GaN(0001), with H on three in four of the top Ga atoms, recoil ejection of GaH from the surface, GaH launched as a whole along the outward normal, its Ga having 3 bonds to surface N and lying 1.55 Å below the outermost atom, 1.05 nm² surface cell, T = 0 K / r²SCAN molecular dynamics (remark: not checked against measurements) / outward translational energy of desorbed GaH (estimated, 9.915 eV recoil): 0.19 eV / outward translational energy of desorbed GaH (estimated, 10.46 eV recoil): 0.54 eV / outward translational energy of desorbed GaH (estimated, 11.04 eV recoil): 1.08 eV